DFT results

We ran r²SCAN on Ca2Pd3AgSn4 (P-4m2, No. 115) and found that its shear modulus is 12.0 GPa, its modulus of elasticity is 34.2 GPa and its universal anisotropy index (5G_V/GR + KV/KR − 6) is 2.6.
We ran r²SCAN on Sc2Co2Cu (P4/mbm) and found that its shear modulus is 31.2 GPa, its modulus of elasticity is 84.6 GPa and its universal anisotropy index (5G_V/GR + KV/KR − 6) is 0.92.